First-principles data

We ran scalar-relativistic MP2 on a neutral Cl atom interacting with a neutral Br atom in vacuum (lowest state identified, atoms colliding head-on, vs. initial relative kinetic energy) (remark: not checked against measurements) and found that its distance of closest approach r0 at E = 1 eV is 1.702 Å, its distance of closest approach r0 at E = 3 eV is 1.631 Å, its distance of closest approach r0 at E = 10 eV is 1.481 Å, its distance of closest approach r0 at E = 30 eV is 1.285 Å, its distance of closest approach r0 at E = 100 eV is 1.026 Å and its distance of closest approach r0 at E = 300 eV is 0.763 Å.

When Ge on C's site next to O on C's site in C (Fd-3m) (in its lowest form at each charge) is calculated with DFT (r2SCAN), the relaxation volume ΔV_rel of the 0 charge state is 12.7 Å3, the lower bound over defect orientations of the formation energy change per unit tensile biaxial strain in the (001) plane, defect charge 0 is -780 meV/%, the (dE_f/dε_∥)_max over orientations, (001) biaxial strain, tension positive, q = 0 is -350 meV/%, the minimum ∂E_form/∂ε over orientations, uniaxial tension along [110] with lateral relaxation, charge state 0 is -494 meV/% and the strain derivative of the defect formation energy for uniaxial stress along [110] (tensile strain positive), charge state 0, maximum over defect orientations is -83 meV/%.